LiCu3Ni2Ge2S8 in P2
functional: r2SCAN meta-GGA
maximum magnetic moment on an individual atom: 1.29 μB
spontaneous magnetization: 0.00 T
FM stabilisation energy against the most favourable competing order: -20.6 meV per magnetic atom

In3 Ni1 Pd8 in #69
functional: r2SCAN meta-GGA
remark: the magnetic order is undecided
maximum magnetic moment on an individual atom: 0.71 μB
spontaneous magnetization: 0.00 T
unsigned degree of spin polarisation at E_F: 0.00 %
FM stabilisation energy against the most favourable competing order: -2 meV per magnetic atom